Computed values

At the HSE06 (relaxed in HSE06) level, an O vacancy holding one H in amorphous In-Mg oxide (In:Mg = 5:1) (mean over sites) (remark: a learned potential made the glass; not checked against measurements) shows a lowest single-hop barrier (charge +1, from H on metal to a hydroxyl) of 1.12 eV. At the HSE06+D3(BJ) level, an S vacancy with added H near the interface of h-BN on monolayer MoS2 (1.5 Å into the monolayer MoS2 from interface 1) (remark: one site in one model) shows a net spin moment (charge state 0) of 1 μB, a length of the H atom's shortest bond, to Mo (charge state 0) of 1.920 Å, an intrinsic atomic orbital (IAO) charge of the H atom (charge state 0) of -0.21 e and a largest Hirshfeld spin of one atom, on Mo (charge state 0) of 0.73 μB. At the r2SCAN+rVV10 level, the Au monomer on monolayer MoTe2 (unreacted with the surface) (remark: this method missed its lab check) shows a binding energy against the free atom (positive if bound) of 1.39 eV. According to optB88-vdW//rev-vdW-DF2, the P(CH3)3-covered Al/Cu-terminated θ-CuAl2(101) surface (1.41 nm² cell) (remark: not checked against measurements; the surface itself rearranges; at best metastable in rev-vdW-DF2; a forced packing, past saturation) has a mean adsorption energy per adsorbate (negative if bound) (4.3 per nm²) of -0.43 eV. According to r2SCAN, an O atom (bonded to 3 In; 2.78 Å from the defect) at interstitial H (charge -1; as a hydroxyl; nearest metals In at 2.6 Å, In at 2.6 Å, In at 2.7 Å, Ga at 3.1 Å and In at 3.1 Å) in non-crystalline In–Ga–Zn oxide with [In]:[Ga]:[Zn] = 4:1:1 (remark: such values missed their lab check; a learned potential made the glass; metals trap two of the electrons, and in HSE06 such forms are almost never as stable as charge +1; includes a lasting rearrangement of the glass) has a quadrupole coupling C_Q of ¹⁷O of 4.68 MHz and a field-gradient asymmetry η of 0.31. According to r2SCAN-D4//ωB97X-D3(BJ), the gas-phase reaction Hf(CH3)2Cp2 + SiH(NH2)3 → HfH(CH3)2Cp + Si(NH2)3(cyclo[CHCHCHCHCH]) (second reactant: a molecular model of a hydride on nitride; surface modeled: silicon nitride) (remark: not checked against measurements; the saddle lies below the separated products; another of the model's groups binds in the highest saddle, which may lie too low) has an activation enthalpy at 298 K (from separated reactants, singlet path) of 134.1 kJ/mol. According to PBEsol, O-deficient orthorhombic Pca2_1 HfO2 with uncompensated vacancies on 1.56% of the O sites ((001) film at 0% biaxial strain, Hf32O63 cell, uniform polarization reversal with the polar and spacer layers swapping roles) (remark: not checked against measurements) has an energy of the reversed state relative to the start, with the dopants left in place of 7.7 meV per formula unit and a spontaneous polarization (half the charge switched along c) of 54.9 μC/cm². At the binary-encounter-Bethe (BEB) theory on G0W0 levels//ωB97X-D3(BJ) level, gaseous Si(NMe2)3(OEt) (name: tris(dimethylamino)(ethoxy)silane) (remark: not checked against measurements) shows a total electron-impact ionization cross section at 70 eV of 36.8 Å², a total electron-impact ionization cross section at 100 eV of 35.9 Å², a total electron-impact ionization cross section at 200 eV of 28.4 Å², a total electron-impact ionization cross section at 500 eV of 16.7 Å² and a total electron-impact ionization cross section at 1000 eV of 10.1 Å². At the HSE06-D3(BJ)//r2SCAN+rVV10 level, the reaction Sr(CH3COO)* + F* → Sr vacancy + SrF(CH3COO)(g) at a top Sr atom (originally bonded to 7 F) on SrF2(111) (1.29 nm² cell) (remark: not checked against measurements) shows a desorption energy of the etch product of 6.16 eV. According to r2SCAN, a Ga atom (bonded to 4 O; 3.26 Å from the defect) at an O vacancy with two H 3.5 and 4.1 Å away (charge 0; as two H on metals; the missing O was bonded to 1 In and 2 Ga; the metals nearest to the vacant site are Ga at 2.0 Å, In at 2.0 Å, Ga at 2.3 Å, In at 3.0 Å and In at 3.5 Å) in a-In-Ga-O (cation ratio In:Ga = 1:2) (remark: such values missed their lab check; a learned potential made the glass) has a quadrupole coupling C_Q of ⁷¹Ga of -11.2 MHz and a field-gradient asymmetry η of 0.68. At the PBEsol level, the band of the in-plane vibration of H bonded to three Ru (2 modes per cell) at the reacting site after the step RuCp2 → C10H9Ru* + H* (RuCp2 dissociates at a C-H bond of a ring) on bare Ru(0001) (1.0 nm² cell) (remark: such values missed their lab check in r2SCAN+rVV10; the product may have lower forms) shows a harmonic wavenumber (intensity-weighted mean) of 829 cm-1. At the RPBE ΔSCF on r2SCAN+rVV10 geometries level, a surface Ta atom (bonded to 10 Ta, and to B of the adsorbate; level with the adsorbate-free surface's top heavy atom) beside the adsorbed product of the step BH3 → BH2* + H* on uncovered (110) face of tantalum (coverage 0.81 per nm²) (remark: its lab check passed, but had no case like this; the product may have lower forms) shows a core-level Ta 4f7/2 binding energy (from the Fermi level, calibrated to one measured line) of 22.00 eV and a core-level Ta 4f7/2 binding-energy shift (relative to the substrate's own line) of 0.44 eV.